Calculated properties

Si3N4 in P63/m, β-Si3N4-type structure, in shear on (10-10) along [-12-10], other stresses relaxed; DFT-r2SCAN (remark: past the peak, where the crystal may have given way); strain energy at 27.1% shear strain 284.6 meV/atom
BN in F-43m, in tension along [100], other stresses relaxed; DFT-r2SCAN (remark: past the first instability in r2SCAN); strain energy at 42.5% tensile strain 1913.6 meV/atom; strain energy at 45% tensile strain 2093.0 meV/atom; strain energy at 47.5% tensile strain 2273.4 meV/atom; strain energy at 50% tensile strain 2453.9 meV/atom; strain energy at 52.5% tensile strain 2632.9 meV/atom
InP in F-43m, in shear on (110) along [1-10], other stresses relaxed; DFT-r2SCAN; strain energy at 1.4% shear strain 0.3 meV/atom; strain energy at 3.5% shear strain 2.2 meV/atom; strain energy at 7% shear strain 8.7 meV/atom; strain energy at 10.5% shear strain 19.4 meV/atom; strain energy at 14% shear strain 34.1 meV/atom; strain energy at 17.5% shear strain 52.5 meV/atom
LiNbO₃ in No. 161, LiNbO3-type structure, in tension along [2-1-10], other stresses relaxed; DFT-r2SCAN; strain energy at 1% tensile strain 0.5 meV/atom; strain energy at 2.5% tensile strain 3.2 meV/atom; strain energy at 5% tensile strain 12.8 meV/atom; strain energy at 6.2% tensile strain 19.5 meV/atom; strain energy at 7.5% tensile strain 27.4 meV/atom; strain energy at 8.1% tensile strain 31.3 meV/atom
GaN in No. 186, wurtzite structure, in tension along [2-1-10], other stresses relaxed; DFT-r2SCAN; strain energy at 15% tensile strain 185.8 meV/atom; strain energy at 17.5% tensile strain 240.7 meV/atom; strain energy at 20% tensile strain 298.5 meV/atom; strain energy at 22.5% tensile strain 358.2 meV/atom; strain energy at 25% tensile strain 418.1 meV/atom; strain energy at 26.4% tensile strain 450.7 meV/atom
ZnO in No. 186, wurtzite structure, in tension along [0001], other stresses relaxed; DFT-r2SCAN; strain energy at 1% tensile strain 0.6 meV/atom; strain energy at 2.5% tensile strain 3.5 meV/atom; strain energy at 5% tensile strain 14.6 meV/atom; strain energy at 7.5% tensile strain 33.6 meV/atom; strain energy at 10% tensile strain 61.1 meV/atom; strain energy at 12.5% tensile strain 96.8 meV/atom
TiN in No. 225, in uniaxial strain normal to (110), lateral lattice held; DFT-r2SCAN (remark: run without spin, though a magnetic state lies lower at the highest stress; past the first instability in r2SCAN); strain energy at 27% tensile strain 665.8 meV/atom; strain energy at 30% tensile strain 769.7 meV/atom; strain energy at 33% tensile strain 873.4 meV/atom; strain energy at 36% tensile strain 976.5 meV/atom; strain energy at 39% tensile strain 1078.7 meV/atom
Si in No. 227, ordered alloy with As substituting for 1 of 32 Si atoms, neutral Si31As cell of symmetry I-43m, in tension along [111], other stresses relaxed; DFT-r2SCAN (remark: run without spin, though a magnetic state lies lower at the highest stress); strain energy at 1% tensile strain 1.0 meV/atom; strain energy at 2.5% tensile strain 6.1 meV/atom; strain energy at 5% tensile strain 25.0 meV/atom; strain energy at 7.5% tensile strain 56.1 meV/atom; strain energy at 10% tensile strain 98.0 meV/atom; strain energy at 12.5% tensile strain 147.9 meV/atom